First-principles data

BeZn$_3$O$_4$ (I$\bar{4}$2m, no. 121) | DFT-PBEsol | lattice constant a 4.373 Å | lattice constant c 8.624 Å
NbReSi4 (P-1) | DFT-PBE | lattice constant a 3.229 Å | lattice constant b 4.574 Å | lattice constant c 6.495 Å | density 7.810 g/cm³ | mean distance to the nearest neighbour 2.634 Å | mean distance from Nb to its 10 nearest neighbours 2.648 Å
In$_2$Cu (Fm$\bar{3}$m, no. 225) | DFT-PBEsol | lattice constant a 6.261 Å
orthorhombic barium titanate, Zr incorporated on the Ti sublattice, under +0.5% of biaxial strain in the (001) plane, 1 in 6 | DFT-PBE | lattice constant a 4.002 Å | lattice constant b 5.837 Å | lattice constant c 5.883 Å | mean distance from the doped site to its 4 nearest neighbours 2.065 Å | change in volume per atom 0.647 %